Simulation summary

YCr2SiC [Cmcm] | DFT-r2SCAN | volume 14.8 Å^3/atom
CaMg9V5O15 [Cm] | r²SCAN+U | volume 9.8 Å^3/atom
LiMgCo2Mn4S8 [P-42m] | DFT-r2SCAN | maximum on-site magnetic moment 4.06 μB | spontaneous magnetization 0.47 T | absolute spin polarisation at the Fermi level 100 % | lowest energy among non-FM spin configurations, referenced to FM -164 meV per magnetic atom
Na2BaTc2O3(PO4)2 [R32] | DFT-HSE06 | magnetic moment per atom 0.00 Bohr magnetons per atom
Cs3Ag3Bi2(010) slab [Cmce] | DFT-r2SCAN | valence band maximum below the vacuum level 2.02 eV
BeTa2O6 [P321] | DFT-r2SCAN | compression modulus 169 GPa
cobalt(II) telluride [C2/m], double counting: fixed, bands: r2scan, kelvin: 600 | r²SCAN+DMFT at 600 K with a fixed double counting | share of the density of states projected onto magnetic ions at the poorer gap edge in dynamical mean-field theory (0 if there is no gap or a wide band sets it) 0.00 %
GaMo3N5 [Cmcm] | DFT-r2SCAN (remark: the magnetic order is undecided) | magnetic moment per atom 0.00 Bohr magnetons per atom
NiSc2O5 [C2/c] | r²SCAN+U | formation enthalpy -2.63 eV atom⁻¹
Zn3Be3Se4S2 [I-42d] | DFT-r2SCAN | shear modulus 44 GPa | Young's modulus 111 GPa
La2FeRhTe6 [P2/c] | r²SCAN+rVV10 | formation enthalpy -0.95 eV atom⁻¹
Au2RuMoO6 [Pc] | DFT-r2SCAN | magnetic moment per atom 0.00 Bohr magnetons per atom
Cs3Sb2Br6Cl3 [P-3m1] | r²SCAN+rVV10 | magnetic moment per atom 0.00 Bohr magnetons per atom
Hf3Co4Pd2In3 [I4/mmm], (101) surface | DFT-r2SCAN | surface energy σ 1.99 J m-2
Ge3TaSb23Se43 [R3] | r²SCAN+rVV10 | D_calc 3.84 g/cm3 | energy relative to competing phases 93 meV/atom | cohesive energy (E_coh) 3.10 eV atom⁻¹
CdSn2As2 [C2] | r²SCAN+rVV10 | formation enthalpy -0.13 eV atom⁻¹
Nb5Fe3 [C2/m] | DFT-r2SCAN | maximum on-site magnetic moment 2.43 μB | spontaneous magnetization 0.00 T | absolute spin polarisation at the Fermi level 0.00 % | lowest energy among non-FM spin configurations, referenced to FM -14 meV per magnetic atom
Ba3Cu2O5 [Cm] | DFT-r2SCAN | volume 17.4 Å^3/atom
Co3Si [Fm-3m], j: 0.2, double counting: fixed, bands: pbesol, kelvin: 600 | PBEsol+DMFT at 600 K with J = 0.2 eV and a fixed double counting | share of the density of states projected onto magnetic ions at the poorer gap edge in dynamical mean-field theory (0 if there is no gap or a wide band sets it) 0.00 %
Cd4TeSe3 [Pmm2] | DFT-HSE06 | calculated band gap 1.28 eV
tetragonal diiron boride [I4/mcm], partner: Zn(0001) | a learned potential, on a structure that it relaxed and DFT didn't | MLIP work of adhesion Wad with Zn(0001) (MLIP-relaxed structure, no DFT relaxation) 2.66 J m-2
CrTeI [F-43m] | DFT-HSE06 | calculated minimum direct band gap 1.60 eV
CuNiO2 [Cmme] | r²SCAN+U | compression modulus 184 GPa
Mn3CoSb5 [P3m1] | r²SCAN+rVV10 | D_calc 7.21 g/cm3 | energy relative to competing phases 36 meV/atom | cohesive energy (E_coh) 3.44 eV atom⁻¹ | DOS at the Fermi level 0.34 per eV per atom